crystal & space group & case & theory & surface energy γ [J m-2] \\
\hline
MnSc$_2$O$_4$(310) & Fd$\bar{3}$m, no. 227 & - & r²SCAN+U & 1.5 \\
La$_2$Pd$_3$Au$_4$(011) & Fmmm, no. 69 & - & r²SCAN & 1.1 \\
Sc$_7$Ru$_2$Te$_2$(010) & Imm2, no. 44 & - & r²SCAN & 0.7 \\
LaNi$_2$Cu$_2$Al(100) & Cmmm, no. 65 & non-spin-polarized & r²SCAN & 1.4 \\